- cubic GeTe (Fm-3m): B3LYP (remark: doubtful: the step to a band edge, which was taken from another method's bands, may not hold here) calculated band gap 0.94 eV; vs measured: GeTe (R3m): optical gap 0.8 eV (crystalline, approximate absorption edge, probably Burstein-shifted above the true gap)